First-principles data

When a neutral Na vacancy defect (v_Na) in C₈NaSb₂TaZr₈ (space group P3m1) is calculated with r2SCAN meta-GGA, the total magnetic moment change ΔM upon vacancy formation is 0.00 Bohr magnetons. We ran r2SCAN meta-GGA on C₃SZr₄ (space group P6₃/mmc) and found that its formation energy from the elements is -1.27 eV/atom. When LiN₂O₄Zr₄ (space group P2/m) is calculated with r2SCAN meta-GGA, the magnetic moment is 0.00 μ_B/atom. We ran r2SCAN+U on Ni5Cr2O8 (space group Immm) and found that its ρ_calc is 6.06 g/cm³ and its energy relative to competing phases is 56 meV per atom. When silicon(IV) oxide (space group Ia3̄d) is calculated with HSE06 hybrid DFT, the computed Eg is 7.47 eV. When SiO2 (quartz, P3121) is measured, the band gap is 9.0 eV (approximate). When Ag₂AlZr₂ (space group I4/mmm) is calculated with r2SCAN meta-GGA, the average volume per atom is 19.0 Å3/atom. We ran r2SCAN meta-GGA on HfO₆Ti₂ (space group Pm) (no spin) and found that its formation energy from the elements is -3.47 eV/atom. We ran r2SCAN meta-GGA on interstitial H (Hᵢ) in Al₈BaSr₃ (space group Pmm2) and found that its binding energy of a single interstitial H atom is 0.24 eV, its relaxation volume of one H interstitial is 3.5 Å3 and its net spin moment change of the simulation cell after inserting one hydrogen atom is 0.00 Bohr magnetons. We ran rev-vdW-DF2 on As₁₅F₈₀N (space group P6̄m2) and found that its magnetic moment is 0.00 μ_B/atom. When the (311) surface of beryllium aluminium oxide (space group Fd3̄m) is calculated with r2SCAN meta-GGA (remark: may be polar), the γ_surf is 2.00 J/m2. We ran r2SCAN+rVV10 on CdIn2GeAs4 (space group I-42m) and found that its magnetic moment is 0.00 μ_B/atom. We ran r2SCAN+rVV10 on Li5AgAs2 (space group I-42d) and found that its ρ_calc is 4.15 g/cm³ and its cohesive energy is 2.82 eV/atom.